Simulation summary

Calculations on HfPdPb (space group F-43m) with PBEsol yield an incompressibility of 126 GPa. Calculations on BaBiSe2F (space group P4/nmm) (+1% strain applied along the [110] axis) with evGW0@r²SCAN yield a calculated lowest direct bandgap of 0.760 eV. With PBEsol, we obtain for ScHfIrCo intermetallic (space group F-43m) an incompressibility of 175 GPa. With PBEsol, we obtain for the indium tantalum oxide In4Ta2O11 (space group P-1) (in the unit cell of Bi4Ta2O11) an electron effective mass of 0.34 m_0. With PBEsol, we obtain for HfZrAg intermetallic (space group I4mm) a ΔH_f of -0.13 eV/atom. With rVV10, we obtain for Mo2Ti2S3Te5 (space group P3m1) a density of electronic states g(E) within roughly 0.4 eV on either side of the Fermi level of 0.496 states/eV per atom. With PBEsol, we obtain for the cesium tin telluride CsSnTe2 (space group I4/mcm) an average volume per atom of 38.0 A^3/atom. With PBEsol, we obtain for the ruthenium palladium phosphide RuPdP (space group F-43m) an elastic stiffness c44 of 59.11 GPa, a Poisson's ratio ν_H in the Hill approximation of 0.327, a v_L (polycrystal) of 6.190 km s⁻¹, a polycrystalline transverse sound velocity of 3.136 km s⁻¹ and a Debye temperature from elastic constants of 433.2 K. With vdW-DF, we obtain for NaLi2Ba3SbBi2 (space group Ima2) a hole effective mass (harmonic mean over directions) of 0.189 m_0. With PBEsol, we obtain for the silver manganese vanadium sulfide Ag3Mn3VS8 (space group R-3m) a cell length a of 6.762 Å, a cell length c of 19.24 Å, a calculated density of 5.204 g/cm^3, an average distance from each atom to its closest neighbor of 2.434 Å, a d_min(V–first shell) of 2.376 Å and a d_max from V to its first coordination shell of 2.376 Å. Calculations on BaCdPt intermetallic (space group P4/nmm) (+2.4% biaxial (001) strain at constant perpendicular cell length) with AM05 yield a density of electronic states g(E) within roughly 0.2 eV on either side of the Fermi level of 0.315 states/eV per atom. Calculations on Mn3NP (space group Cmcm) with HSE06 yield a density of electronic states g(E) within roughly 0.2 eV on either side of the Fermi level of 0.184 states/eV per atom, a spin polarization P close to the Fermi level of 93.07 % and a maximum local spin moment of 4.184 μ_B. With PBEsol, we obtain for TiMoCN (space group R3m) (6 GPa) a density of electronic states g(E) within roughly 0.2 eV on either side of the Fermi level of 0.378 states/eV per atom and an average Fermi velocity of 5.492 10⁵ m/s. Calculations on coesite (SiO2) (+1.6% biaxial (010) strain at constant perpendicular cell length) with DSH yield a calculated VBM–CBM gap of 9.97 eV. When unstrained SiO2 (phase not stated) is measured, the band gap is 9.0 eV (indirect). Calculations on wurtzite InN ((0001) in-plane biaxial strain of +2.25%) with PBEsol yield an energy difference ΔE with respect to the unstrained lattice of 11.36 meV per atom and a mean in-plane normal stress in the tension-positive convention of 5.221 GPa. Calculations on In2Al5As4Sb3 (space group R3m) with PET-OMat-S (machine-learned potential) yield an average volume per atom of 27.9 A^3/atom.